First-principles data

Crystal, Symmetry, Method, Result
hexagonal TiZrCGe, "P-6m2, #187", HSE, volume 15 Å^3/atom
Ag3AlGa2Se6, C2, GGA-PBEsol, shear modulus (VRH average) 18.09 GPa; Hill-averaged Young's modulus 49.36 GPa; maximum phonon frequency at Γ (simulation cell) 346.0 cm^-1; AgAlSe2–AgGaSe2 mixing energy (P-4m2 endmembers as reference) 1.254 meV per atom; ν (Hill average) 0.364; isotropic aggregate VP 3.923 km s⁻¹